Calculated properties

interstitial O in a stack of amorphous HfO2 and amorphous SiO2 between TiN(001) electrodes with 1.7 more O per nm², 4.2 Å from the electrode's outer plane at interface 1 (with the amorphous HfO2), in the amorphous HfO2, 8.6×10¹³ per cm²
functional: HSE06 hybrid DFT
remark: one site in one model; the defect moves or rebonds away from this site
electrons donated by the defect to the electrode (Bader): -0.91
shortest bond length of the O atom, to Hf: 2.010 Å
Bader charge on O: -1.31 e